formula; symmetry; case; functional; remark; largest spin moment on one atom [μB]
cubic TaVFe4; F-43m, No. 216; -; DFT-LDA; doubtful: the result may owe much to the strain of another method's geometry; 1.170
tetragonal HfFe4Ge6(001) slab; I-42m, No. 121; 4.3 Å film; DFT (PBEsol); -; 2.306
orthorhombic ordered TiBr0.5I2.5; Amm2, No. 38; -; r2SCAN+D3(BJ); doubtful: the cell's symmetry or starting geometry may have kept it from a lower structure; 0.924
NiWO4; P2/c; (010) surface, 16.9 Å film; HSE06 hybrid DFT; not the ground state; 1.758